DFT results

formula  symmetry  case  functional  remark  ²⁷Al isotropic hyperfine coupling constant [MHz]  ²⁷Al anisotropic hyperfine constant b (A∥ = a + 2b) [MHz]
wurtzite AlN  P63mc  Cl on N's site, charge -1, spin 1/2, about Cs symmetry, nucleus: Al with 4 N at 1.87 to 1.90 Å, 5.22 Å from the atom with the most spin, mean of 2 alike  r²SCAN on HSE06 geometries  the isotropic part lacks core polarization  11.9  0.53
zircon-type HfSiO₄  -  Al substitutional on Si, charge 0, spin 1/2, about Cs symmetry, nucleus: Al with 4 O at 1.70 to 1.82 Å, part of the defect, 1.82 Å from the atom with the most spin  DD-PBE0 on HSE06 geometries  a lower, rearranged state exists; the isotropic part lacks core polarization  -21.6  1.47
alpha-Al2O3  R-3c  Zn on Al's site, charge +1, spin 1, about C3 symmetry, nucleus: Al with 6 O at 1.84 to 1.99 Å, 1.99 Å from the atom with the most spin  DD-PBE0 on HSE06 geometries  the isotropic part lacks core polarization  -8.75  0.17
InGaZnO₄  P2/m  Al substitutional on Ga complexed with a native O interstitial, Ga and Zn ordered in rows, charge +1, spin 1/2, about Cs symmetry, nucleus: Al with 5 O at 1.81 to 1.95 Å, part of the defect, 1.95 Å from the atom with the most spin  r²SCAN on HSE06 geometries  the isotropic part lacks core polarization  -6.97  0.85
β-Si₃N₄  -  Al substitutional on Si complexed with a N monovacancy, charge -1, spin 1/2, on the N site with 3 Si at a mean 1.73 Å, about Cs symmetry, nucleus: Al with 3 N at 1.87 to 1.89 Å, part of the defect, 2.72 Å from the atom with the most spin  DD-PBE0 on HSE06 geometries  the isotropic part lacks core polarization  -46.9  6.60
anatase (TiO₂)  -  Al substitutional on Ti, charge 0, spin 1/2, about Cs symmetry, nucleus: Al with 6 O at 1.85 to 1.94 Å, part of the defect, 1.94 Å from the atom with the most spin  HSE06  a lower, rearranged state exists; the isotropic part lacks core polarization  -17.1  1.13